Computed values

monoclinic hafnium oxide, sulfur–titanium complex (S_O–Ti_Hf), defect charge +2, O site with CN = 3, host d(O–Hf) = 2.04–2.14 Å by r²SCAN -> Bader charge of Hf (one atom 3.9 Å from the defect's centre) 2.65 e, Bader charge of O (one atom 4.8 Å from the defect's centre) -1.32 e